Computed values

r2SCAN ΔSCF on r2SCAN+rVV10 geometries gives a surface Ru atom (bonded to H and 9 Ru; 1.2 Å below the adsorbate-free surface's top heavy atom; one of 2 alike) beside reacted SiH3(NMe2) (split into C2H7NSi (on Ru) and 2 × H (on Ru)) on Ru(0001), with a quarter layer of O in hcp hollows (2×2) (coverage 0.99 per nm²) (remark: its lab check passed, but had no case like this; other products may be lower) a core-level Ru 3d5/2 binding energy (from the Fermi level, calibrated to one measured line) of 279.53 eV, a core-level Ru 3d5/2 binding-energy shift (relative to the substrate's own line) of -0.46 eV, an initial-state part of the Ru 3d5/2 shift (relative to the substrate's own line) of -0.40 eV and a final-state (screening) part of the Ru 3d5/2 shift (relative to the substrate's own line) of -0.06 eV.